compound  symmetry  system  method  remark  result
amorphous Al₂O₃ with 7.2 OH/nm²  -  reaction OH* + HCOOH → O2CH* + H2O, 1.11 nm² cell  optB88-vdW//r2SCAN+rVV10  r2SCAN+rVV10 missed its lab check on barriers; includes a surface proton's move; one patch of a glass that a learned potential made; the slab has a lower form  energy barrier with respect to the adsorbed state 0.15 eV
Pca2₁ ZrO₂ with 6.25% Sc on cation sites and 3.12% F on anion sites  -  stress-free, one quasi-random Zr30Sc2O62F2 cell, uniform polarization reversal with oxygen crossing the cation planes, through Pbcm  LDA  not checked against measurements  activation barrier for ferroelectric switching 125.7 meV per formula unit; energy of the polarization-reversed state with respect to the starting state, for a fixed dopant arrangement 0.0 meV per formula unit; half the switched polarization along c 64.6 μC/cm²
N on O's site in amorphous In-Zn oxide (In:Zn = 1:1)  -  at an O site originally bonded to Zn at 1.97 Å, In at 2.17 Å, In at 2.17 Å, In at 2.22 Å  DD-PBE0  a learned potential made the glass; not checked against measurements, and a related check on crystals missed; one site in one model  (+/−) defect level below the bottom of the conduction band 0.80 eV; (+/−) defect level above the top of the valence band 1.73 eV
rutile TiO₂ supercell (8 formula units) with 1 S substituting for O  -  stress-free, space group Cm, the ideal rutile cell's axes a ≤ b, single domain at 0 K and fixed strain  LDA  the same calculation in r2SCAN+rVV10 missed its lab check; the cell is polar, so this may be a frozen ferroelectric's response; undoped rutile TiO2 comes out much too soft  c-axis relative permittivity between −1 and +1 MV/cm 132; Pc(Ec = 1 MV/cm) − Pc(0) for a field along c 11.57 μC/cm²; stored energy density U under an electric field of 1 MV/cm along c 5.86 J/cm³
cluster of 6 Ir atoms on Mo(110)  -  lowest form found, unreacted with the surface  r2SCAN+rVV10  this method missed its lab check  Eb = [n E_adatom/slab − E_cluster/slab − (n − 1) E_slab]/n 0.26 eV; energy to remove one atom from the cluster as an isolated adatom 0.34 eV; formation energy per atom relative to the bulk metal -0.10 eV; cluster binding energy per atom with respect to atoms in vacuum (> 0 if bound) 7.68 eV; fragmentation energy, N → 4 + 2 atoms, both fragments adsorbed 0.72 eV; fragmentation energy, N → 3 + 3 atoms, both fragments adsorbed 0.76 eV
α-gallium sesquioxide  R3̄c  Coᵢ  DD-RSH-CAM  a lower state may be missing; this method missed its lab check on levels  emission FWHM at room temperature for electron capture in charge state +3 0.72 eV
the gas-phase ion-pair formation e⁻ + TaH2F3 → TaHF3⁺ + H⁻ + e⁻  -  -  PBE0-D3(BJ)//ωB97X-D3(BJ)  not checked against measurements  0 K thermochemical limit for the reaction 9.79 eV
dissociative ionization of gas-phase RhS₂ by electron impact to give RhS⁺ + S + 2e⁻  -  -  CCSD(T)//ωB97X-D3(BJ)  not checked against measurements; a large triples correction; a ground state's spin is unsure; a species has a lower, rearranged form  0 K thermochemical limit for the reaction 11.57 eV
He + Ta system (two neutral atoms in free space)  -  lowest electronic state found, the interaction energy over the bare nuclei's repulsion  scalar-relativistic r2SCAN  not checked against measurements; lacks spin-orbit coupling, which matters here  Coulomb screening function at an internuclear distance of 2 Å 0.000407; Coulomb screening function at an internuclear distance of 2.2 Å 0.000324; Coulomb screening function at an internuclear distance of 2.4 Å 0.000262; Coulomb screening function at an internuclear distance of 2.6 Å 0.000206; Coulomb screening function at an internuclear distance of 2.8 Å 0.000158; Coulomb screening function at an internuclear distance of 3 Å 0.000119
amorphous ternary oxide containing indium and gallium in a mole ratio of 1 to 1  -  12 O atoms (those within 4 Å of the defect) at interstitial H (charge -1; as H on metal; nearest metals Ga at 1.6 Å, In at 1.8 Å, Ga at 3.3 Å, In at 3.3 Å and In at 3.5 Å)  r2SCAN  not checked against measurements; a learned potential made the glass; usually not the lowest form at this charge; includes a lasting rearrangement of the glass; without the cell's charged background, about 0.2 eV higher per unit of positive charge  mean initial-state chemical shift in O 1s binding energy with respect to the same sites in the defect-free host -0.19 eV
a-Si₃N₄ with 4.3 NH₂/nm² and 4.3 NH/nm²  -  Cl atom (bonded to Cl; accepting an H bond from N) of intact adsorbed Cl2, coverage 0.86 per nm²  r2SCAN on r2SCAN+rVV10 geometries  one small patch, and a learned potential made the glass; the surface is metastable, as it has a lower form; less sure, as electrons probably drifted into a level that the hole pulls down  net Bader charge of the core-ionized chlorine atom, core-hole charge included 0.13 e; Bader electrons gained by the adsorbate upon core-hole creation (overestimates the charge transfer) 0.43
NH₃ adsorbed on the Ru(0001) surface with 1.3 preadsorbed EtCp ligands per nm²  -  1.59 nm² cell  rev-vdW-DF2  this method missed its lab check on clean surfaces  ΔE_ads (negative for stable adsorption) -1.00 eV
the gas-phase ligand exchange RuCl4 + AlH3 → RuHCl3 + AlH2Cl  -  -  ωB97X-D3(BJ)  a ground state's spin is unsure  length of the reacting Ru–Cl bond in the first reactant 2.16 Å; Ru-Cl Mayer BO (reacting bond, reactant 1) 1.10; Hirshfeld charge q_Ru in reactant 1 0.51 e
germanium-I  -  O_{Ge}  r2SCAN with HSE06 band edges  an unsure finite-size correction; a charge may not be stable; not converged with the cell's size; spin-orbit coupling matters here, and is left out; a less sure level; this method missed its lab check  (−/2−) defect level above the top of the valence band 0.61 eV; (−/2−) defect level below the bottom of the conduction band 0.15 eV
Ca/F co-substituted rutile TiO₂ (1 Ti-site Ca and 2 O-site F per 16 f.u.)  -  lowest arrangement found, stress-free, space group P1  PBEsol  not checked against measurements; the rutile cell can't hold a distortion that may lower it  frequency of the lowest optical mode at Γ in the 48-atom cell without LO-TO splitting 56 cm⁻¹; highest zone-centre optical phonon frequency in the 48-atom cell without LO-TO splitting 830 cm⁻¹
EtCp overlayer on the (111) face of rhodium  -  1.01 nm² cell  rev-vdW-DF2  -  Φ at 1.0 adsorbates per nm² 4.31 eV; mean net charge per adsorbate from Bader analysis, coverage 1.0 per nm² -0.13 e; Φ at 2.0 adsorbates per nm² 3.90 eV; mean net charge per adsorbate from Bader analysis, coverage 2.0 per nm² -0.22 e; Φ at 3.0 adsorbates per nm² 3.57 eV; mean net charge per adsorbate from Bader analysis, coverage 3.0 per nm² -0.29 e
a-In–Ga–Zn–O with cation ratio In:Ga:Zn = 1:2:1  -  O atom (bonded to 2 Ga and 1 Zn; to 1 In, 2 Ga and 1 Zn without the defect; 1.89 Å from the defect) at an O vacancy (charge +2; the missing O was bonded to 2 Ga and 1 Zn; nearest metals Zn at 2.2 Å, Ga at 2.3 Å, Ga at 2.3 Å, Ga at 3.0 Å and Ga at 3.2 Å)  r2SCAN  not checked against measurements; a learned potential made the glass; without the cell's charged background, about 0.2 eV higher per unit of positive charge; with the core hole its sign may differ  O 1s XPS binding energy shift (initial-state approximation) referenced to the mean of all O sites in the defect-free film 1.02 eV; change in the atom's initial-state O 1s binding energy on introducing the defect 0.87 eV
gas-phase dissociative electron attachment e⁻ + ZrCpMe2 → ZrCpMe + CH3⁻  -  -  B2GP-PLYP-D3(BJ)//ωB97X-D3(BJ)  not checked against measurements  0 K thermochemical limit for the reaction 3.01 eV
Al(CH₃)F adsorbed on Al-terminated γ-TiAl(110)  -  -  r2SCAN+rVV10//rev-vdW-DF2  the same calculation in rev-vdW-DF2 missed its lab check; the slab's lower magnetic state isn't used  energy of formation from Al(s), CH₄(g), HF(g) and H₂(g) -2.19 eV
LiAl₃  Pm3̄m  vacancies created by randomly removing Al atoms, 5.8 per 100 lattice sites, or 8% of the Al sites  PBEsol  -  typical nearest-neighbour Li–Li separation 3.88 Å; typical shortest Li–Al distance for each Li atom 2.78 Å; typical nearest-neighbour Al–Al separation 2.79 Å
the gas-phase reaction SiCl(CH3)3 + SiH(OSiH3)3 → Si(CH3)3(Si(OSiH3)3) + HCl  -  second reactant: a molecular model of a hydride; surface modeled: silica  ωB97X-D3(BJ)  -  length of the reacting Si–Cl bond in the first reactant 2.08 Å; Si-Cl Mayer BO (reacting bond, reactant 1) 1.09; Hirshfeld charge q_Si in reactant 1 0.39 e; d(H–Si) of the reacting bond in the second reactant 1.47 Å; H–Si Mayer bond order in the second reactant (reacting bond) 0.97
isolated scandium adatom on an unsupported 2H-WSe₂ monolayer  -  -  dielectric-dependent range-separated hybrid r2SCAN  such values missed their lab check  (2+/+) defect level above the top of the valence band 0.37 eV; (2+/+) defect level below the bottom of the conduction band 2.21 eV; vacuum-referenced (+2/+1) charge transition level -5.40 eV
La-for-Hf substitution at the (010)-plane 180° ferroelectric domain wall in o-phase (Pca2_1) HfO₂  -  with the tetragonal pattern reversed and the polar layers in register, which is locally Pbca, charge -1, defect at (0, 0, 0) of the non-polar parent's cell, one defect per 53 Å² of wall  PBEsol on r2SCAN+rVV10 geometries  not checked against measurements; uncorrected for its images' field, which can attract the wall  defect binding energy at the domain wall, where positive values favor binding 0.073 eV; absolute domain-to-domain energy difference of the defect 0.000 eV
LiNbO3  R3c  LiNbO3-type structure, in shear on (0001) along [1-100], other stresses relaxed  PBEsol  -  τ_true at shear strain γ = 1.4% 0.81 GPa; τ_true at shear strain γ = 3.5% 1.99 GPa; τ_true at shear strain γ = 7% 3.88 GPa; τ_true at shear strain γ = 10.5% 5.39 GPa; τ_true at shear strain γ = 12.2% 5.85 GPa; τ_true at shear strain γ = 14% 6.08 GPa